compound & space group & case & functional & remark & distance from the Mg atom to its nearest neighbour, O (charge +4) [Å] & displacement of the Mg atom from the lattice site (charge +4) [Å] & distance from the Mg atom to its nearest neighbour, O (charge +3) [Å] & displacement of the Mg atom from the lattice site (charge +3) [Å] \\
\hline
HfSiO$_4$ & #141 & Mg at the Si position & DD-RSH-CAM & this charge state isn't settled & 1.90 & 2.20 & 1.90 & 1.82 \\